Computed values

At the r²SCAN level, Al1 Ca1 Pt2 Si1 in P4/nmm shows a crystal density of 9.00 g/cm3, a formation energy ΔEcp relative to the most competing phases of 1 meV per atom, an E_coh of 5.43 eV/atom and a DOS at the Fermi level of 0.53 per eV per atom.
According to r²SCAN, Pt1 Tl1 in P6/mmm has a crystal density of 15.16 g/cm3, a formation energy ΔEcp relative to the most competing phases of 24 meV per atom, an E_coh of 4.05 eV/atom and a DOS at the Fermi level of 0.27 per eV per atom.
At the r²SCAN level, Ba2 O4 Ta1 in I4/mmm shows a crystal density of 7.70 g/cm3, an E_coh of 6.39 eV/atom and a DOS at the Fermi level of 0.29 per eV per atom.
According to r²SCAN, O6 Pd1 V2 in C2/c has a crystal density of 4.03 g/cm3, a formation energy ΔEcp relative to the most competing phases of 21 meV per atom and an E_coh of 5.42 eV/atom.
In the lab, LiNbO3 (trigonal 3m, R3c) shows a density of 4.64 g/cm³ (single crystal). According to r2SCAN+rVV10, ilmenite-type LiNbO3 (spin-paired calculation) has a crystal density of 4.48 g/cm3 and an E_coh of 6.19 eV/atom.
At the r²SCAN level, K1 O2 Sb1 in C2/c shows a crystal density of 4.27 g/cm3, a formation energy ΔEcp relative to the most competing phases of -38 meV per atom and an E_coh of 3.90 eV/atom.
According to r²SCAN, O6 Sr3 Tl2 in Pbam has a crystal density of 7.24 g/cm3, a formation energy ΔEcp relative to the most competing phases of 5 meV per atom and an E_coh of 4.45 eV/atom.
At the r²SCAN level, Hg3ZnS4 in P-43m shows a crystal density of 6.81 g/cm3, a formation energy ΔEcp relative to the most competing phases of 34 meV per atom and an E_coh of 2.23 eV/atom.
According to r²SCAN, Ga2 Hf3 Ta1 in Fmm2 has a crystal density of 12.64 g/cm3, a formation energy ΔEcp relative to the most competing phases of 19 meV per atom, an E_coh of 5.89 eV/atom and a DOS at the Fermi level of 0.63 per eV per atom.
At the r2SCAN+rVV10 level, Ag1 O6 Ta1 W1 in Ima2 shows a crystal density of 6.86 g/cm3, a formation energy ΔEcp relative to the most competing phases of 63 meV per atom and an E_coh of 6.35 eV/atom.
According to r²SCAN, PbTi2SnO6 in Amm2 has a crystal density of 6.40 g/cm3, a formation energy ΔEcp relative to the most competing phases of 46 meV per atom and an E_coh of 5.76 eV/atom.
At the optB86b-vdW level, Al15 As16 S48 Tl1 in Cm shows a crystal density of 3.21 g/cm3 and a formation energy ΔEcp relative to the most competing phases of 57 meV per atom.